Calculated properties

## low-density amorphous structure of InGaZnO4 at 5.24 grams per cubic centimetre, O atom (bonded to 2 In and 1 Ga; 3.99 Å from the defect) at an O vacancy holding two H (charge 0; as two H on metals; the missing O was bonded to 2 In and 2 Zn; nearest metals Zn at 2.1 Å, In at 2.2 Å, Zn at 2.6 Å, In at 3.2 Å and Ga at 3.4 Å)
LAK on r2SCAN geometries results
remark: such values missed their lab check; a learned potential made the glass; includes a lasting rearrangement of the glass
quadrupole coupling C_Q of ¹⁷O: 4.62 MHz